We ran HSE06 on BaAuIn5 (P4/mmm) and found that its elastic constant C44 is 17.72 GPa, its Poisson's ratio (Hill average) is 0.287, its longitudinal speed of sound in a polycrystal is 3.014 km/s, its transverse speed of sound in a polycrystal is 1.647 km/s and its elastic Debye temperature is 181.0 K.

When InGa2BP3Sb (Amm2) is calculated with HSE06, the highest zone-centre vibration of the computed cell is 620.2 cm⁻¹ and the energy of mixing from In3BP3Sb and Ga3BP3Sb in the Amm2 structure is 0.682 meV/atom.

We ran SevenNet-0 (machine-learned potential) on Ni2PtPd (P4/mmm) and found that its lowest optical phonon at the zone centre (negative if imaginary) is 103.8 cm⁻¹.

We ran LDA on Cu2InGaSe4 (I-42m) and found that its volume is 22.3 Å³/atom.